DFT results

crystal & case & functional & remark & result \\
\hline
substrate-free ZrO$_{2}$ film 5 cation layers thick, cut parallel to the (111) plane of the monoclinic P21/c crystal & with 3 H2O taken up on each face per 49 Å² cell & LDA on r²SCAN+rVV10 geometries & the same calculation in r2SCAN+rVV10 missed its lab check & γ$_{surf}$ (mean of both faces, relative to the crystal and free H2O at 0 K) -0.20 J m-2; reaction energy per H$_{2}$O taken up by the bare film (negative if exothermic) -1.763 eV \\
vacuum-separated HfO$_{2}$ (111) slab containing 5 cation planes and constructed from the nonpolar orthorhombic structure (space group Pbcn) & indexed on a 4.9 × 5.7 × 5.2 Å cell, with 2 H2O taken up on each face per 48 Å² cell & r²SCAN on r²SCAN+rVV10 geometries & the same calculation in r2SCAN+rVV10 missed its lab check & γ$_{surf}$ (mean of both faces, relative to the crystal and free H2O at 0 K) 0.25 J m-2; reaction energy per H$_{2}$O taken up by the bare film (negative if exothermic) -1.864 eV \\
Pca2_1 Hf$_{0.5}$Zr$_{0.5}$O$_{2}$ (001) slab in vacuum (6 cation layers) & polar axis c, Hf and Zr in alternate planes, with 4 H2O taken up on each face and 1 × (H⁺ taken off on the positive face and H⁺ added on the negative face) per 26 Å² cell & HSE06 on r²SCAN+rVV10 geometries & not checked against measurements & γ$_{surf}$ (mean of both faces, relative to the crystal and free H2O at 0 K) -0.73 J m-2; energy with respect to the bulk monoclinic (P21/c) phase and isolated H$_{2}$O at 0 K -133.9 meV per cation; bulk energy of the parent phase with respect to monoclinic P21/c bulk 67.1 meV per cation \\